Calculated properties

Q: What does PET-MAD-S 1.6 (machine-learned potential) give for ordered ZrSi₀.₅Ge₀.₅ in No. 31?
A: The formation energy is -0.93 eV/atom.

Q: What does MACE-MPA-0 (machine-learned potential) give for TaTiSi₂ in No. 11?
A: The formation energy is -0.63 eV/atom.